When the In0.75Al0.25As0.8125P0.1875/GaSb heterojunction, (001) orientation, at the in-plane lattice constant of GaSb is calculated with HSE06 + SOC, the electron barrier from the first layer into the second is 0.500 eV, the hole barrier from the first layer into the second is -0.655 eV, the calculated first layer's gap is 0.745 eV and the calculated second layer's gap is 0.589 eV. When AlAs0.375P0.625/GaAs on GaAs(001) is calculated with HSE06 + SOC, the electron barrier from the first layer into the second is 0.188 eV, the hole barrier from the first layer into the second is -0.779 eV, the calculated first layer's gap is 1.895 eV and the calculated second layer's gap is 1.304 eV. When the CdSSe (62.5% Se)/In0.3125Ga0.6875P0.125Sb0.875 heterojunction, (110) orientation, at the in-plane lattice constant of InAs is calculated with HSE06 + SOC (remark: this method failed a lab check: barrier for electrons), the electron barrier from the first layer into the second is 0.548 eV. We ran a dielectric-dependent hybrid + SOC on the PbSnO3/Ca0.5Pb0.5HfO3 heterojunction, (001) orientation, at the in-plane lattice constant of PbSnO3 (remark: this method failed a lab check: barrier for electrons) and found that its electron barrier from the first layer into the second is 1.841 eV. When the SiGe (40.625% Ge)/Si0.21875Ge0.65625Sn0.125 heterojunction, (001) orientation, at the in-plane lattice constant of Si0.25Ge0.75 is calculated with HSE06 + SOC, the electron barrier from the first layer into the second is 0.319 eV, the hole barrier from the first layer into the second is -0.519 eV, the calculated first layer's gap is 0.772 eV and the calculated second layer's gap is 0.572 eV. We ran a dielectric-dependent hybrid + SOC on the KTaO3/SrSn0.75Ti0.25O3 heterojunction, (001) orientation, at the in-plane lattice constant of KTaO3 (remark: this method failed a lab check: barrier for electrons) and found that its electron barrier from the first layer into the second is 1.306 eV. We ran HSE06 + SOC on the In0.625Ga0.375As0.6875P0.3125/InAlAs (50% In) heterojunction, (001) orientation, at the in-plane lattice constant of InP and found that its electron barrier from the first layer into the second is 0.437 eV, its hole barrier from the first layer into the second is 0.182 eV, its calculated first layer's gap is 0.810 eV and its calculated second layer's gap is 1.429 eV. We ran HSE06 + SOC on the ZnMgTe (18.75% Zn)/MgTe heterojunction, (001) orientation, at the in-plane lattice constant of CdTe and found that its electron barrier from the first layer into the second is 0.143 eV, its hole barrier from the first layer into the second is 0.179 eV, its calculated first layer's gap is 2.613 eV and its calculated second layer's gap is 2.935 eV.